## Co [P6_3/mmc], unsupported 0.79-nm-thick nanosheet with (0001) faces, made, 4 atomic planes, ordered array of 9.6 F adatoms per nm² on the upper surface
r2SCAN on rescaled PBEsol geometries results
remark: not checked against measurements
E_ads per F atom (vs. ½ F2, negative = exothermic, ZPE excluded): -3.51 eV